In1 N3 O1 Sn2 (01-18) (R-3m) / r2SCAN (remark: may be polar) / surface energy 1.71 J/m2
Ir (001)/Pb-terminated PbTiO3 (100) stack / r2SCAN+rVV10 / spacing 2.39 Å
Pt (001)/LaAlO3 (10−10) stack / r2SCAN+rVV10 / spacing 1.86 Å
Fm-3m KF(100) on Pnnm CaBr2(100) / r2SCAN+rVV10 / work of separation 0.108 J/m² / shortest distance across 3.32 Å / interface dipole -0.347 eV